GaB3N2P2, sheet, -2% uniaxial strain in its plane, at right angles to a shortest lattice vector | LAK (remark: doubtful: the cell may not be fully relaxed) | conduction band minimum below the vacuum level: 3.38 eV
ordered MoSSe0.5Te0.5, sheet, under an in-plane biaxial strain of +2.4% | DFT (LDA) (remark: doubtful) | conduction band minimum below the vacuum level: 4.70 eV
WMoS3Se, sheet, +2% uniaxial strain in its plane, at right angles to a shortest lattice vector, other dimensions held | DFT-HSE06 (remark: doubtful) | conduction band minimum below the vacuum level: 4.30 eV
ordered InBr0.5I0.5, sheet | MS2 (remark: doubtful) | conduction band minimum below the vacuum level: 4.95 eV
SbTeCl, sheet | DFT-HSE06 (remark: doubtful) | conduction band minimum below the vacuum level: 3.84 eV
Sn2GeSe6, sheet, under an in-plane biaxial strain of -1% | DFT-r2SCAN | conduction band minimum below the vacuum level: 5.42 eV
ordered GaSe0.5S0.5, sheet | LDA+SOC (remark: doubtful) | conduction band minimum below the vacuum level: 4.05 eV
BiSb3SeTe5, sheet, +1% uniaxial strain in its plane, at right angles to a shortest lattice vector | HSE06@PBE (remark: doubtful) | conduction band minimum below the vacuum level: 4.20 eV
ZnI2, sheet | MS2 | conduction band minimum below the vacuum level: 4.01 eV
PbI2, sheet, +0.5% biaxial strain in its plane | DFT-PBEsol | conduction band minimum below the vacuum level: 3.92 eV
SnS2, sheet, under an in-plane biaxial strain of +2% | HSE06@PBE | conduction band minimum below the vacuum level: 5.04 eV
Pt3S2Te2Se2, sheet, -1% biaxial strain in its plane | DFT-r2SCAN | conduction band minimum below the vacuum level: 4.44 eV
Sb2Te3, sheet | DFT-PBEsol | conduction band minimum below the vacuum level: 4.12 eV
ZrS2, sheet, on the lattice of SnS2 | DFT (LDA) | conduction band minimum below the vacuum level: 5.53 eV
ScGeBiTe4, sheet, +0.5% biaxial strain in its plane | DFT-r2SCAN (remark: doubtful) | conduction band minimum below the vacuum level: 5.02 eV
ordered Sn0.5Ge0.5S2, sheet, lattice fixed to that of SnGeSe4 | DFT-r2SCAN | conduction band minimum below the vacuum level: 5.82 eV
Sb2S3, sheet, -1.6% uniaxial strain along the shortest lattice vector | HSE06@PBE | conduction band minimum below the vacuum level: 3.71 eV
InGaSSe, sheet, +0.75% biaxial strain in its plane | DFT-r2SCAN (remark: doubtful) | conduction band minimum below the vacuum level: 3.60 eV
HfZrTi2Se8, sheet, +0.5% uniaxial strain in its plane, at right angles to a shortest lattice vector | N12-SX | conduction band minimum below the vacuum level: 5.01 eV
Ge2Bi2Te5, sheet | revTPSS | conduction band minimum below the vacuum level: 4.15 eV
ordered W0.5Mo0.5S2, sheet | DFT (LDA) | conduction band minimum below the vacuum level: 4.40 eV
CdSn5O6, sheet | DFT-r2SCAN (remark: doubtful) | conduction band minimum below the vacuum level: 3.24 eV
ScAlCl6, sheet, under an in-plane biaxial strain of +1.5% | DFT (LDA) | conduction band minimum below the vacuum level: 4.63 eV
ScSbSe3, sheet, under an in-plane biaxial strain of -0.8% | DFT-HSE06 (remark: doubtful) | conduction band minimum below the vacuum level: 4.91 eV
ordered As2S1.5Te1.5, sheet, under an in-plane biaxial strain of -3% | HSE06@PBE (remark: doubtful) | conduction band minimum below the vacuum level: 4.77 eV
Sn3S4Se2, sheet | DFT-r2SCAN | conduction band minimum below the vacuum level: 5.15 eV
Sb2SeS2, sheet, +1.5% biaxial strain in its plane | PBEsol+D3(BJ) | conduction band minimum below the vacuum level: 4.48 eV
InSiTe3, sheet, +3% biaxial strain in its plane | DFT-HSE06 | conduction band minimum below the vacuum level: 4.47 eV
ordered GeSe0.5Te0.5, sheet | DFT-HSE06 | conduction band minimum below the vacuum level: 3.26 eV
B2NAs, sheet | DFT-r2SCAN | conduction band minimum below the vacuum level: 3.86 eV
ordered PbSe0.5Te0.5, sheet | sX-LDA (remark: doubtful) | conduction band minimum below the vacuum level: 3.55 eV
MgCl2, sheet, +0.5% biaxial strain in its plane | DFT-r2SCAN | conduction band minimum below the vacuum level: 1.64 eV